Simulation summary

formula & case & functional & remark & energy change from the isolated neutral site and gaseous H2 to the initial state [eV] & apparent activation energy relative to the separated neutral site and gas-phase H2 [eV] & FS energy referenced to the separated reactants, neutral site and gas-phase H2 [eV] \\
\hline
a regular Si-O bond near the interface of amorphous HfO2 on amorphous SiO2 (model 2) & 0.7 Å into the amorphous SiO2 from interface 1, total charge 0, reaction: Si-O + H2 → Si-H + H-O & HISS & one path at one site in one model; not checked against measurements & -0.02 & 2.77 & 2.03 \\